First-principles data

Ir2Rh2Cu in Cm, at 20 GPa
functional: DFT (r2SCAN)
DOS within ~0.2 eV of E_F: 0.860 states/eV per atom